Simulation summary

When SrN₃F in P2₁/m is calculated with r2SCAN+D3(BJ) (remark: doubtful), the hole mass (harmonic mean over directions) is 2.280 m_e.
When Al₄PtRh₃ in Pmmm (at 1.5 GPa) is calculated with DFT-HSE06, the lowest optical phonon at the zone centre (negative if imaginary) is 98.55 cm⁻¹.
We ran DFT-PBEsol on Y₂O₂ClBr in P4mm and found that its lowest optical phonon at the zone centre (negative if imaginary) is 81.83 cm⁻¹, its mean electronic relative permittivity is 4.364, its long-wavelength refractive index (mean over directions) is 2.089 and its birefringence (extraordinary less ordinary index) is -0.109.
When TaO2At in Cmcm is calculated with rVV10, the calculated band gap is 0.16 eV.
When KSrSb in P4/nmm is calculated with AM05, the volume is 43.3 Å³/atom.
We ran DFT-HSE06 on Lu2Pt2Al in Immm and found that its volume is 20.0 Å³/atom.
We ran DFT-HSE06 on LiLaScCd in F-43m and found that its elastic constant C44 is 28.69 GPa, its Poisson's ratio (Hill average) is 0.298, its longitudinal speed of sound in a polycrystal is 3.883 km/s, its transverse speed of sound in a polycrystal is 2.081 km/s and its elastic Debye temperature is 233.2 K.
We ran WC on GaTa₂Si in R3m and found that its density of states within about 0.2 eV of the Fermi level is 0.628 states/eV per atom and its mean Fermi velocity is 3.780 10⁵ m/s.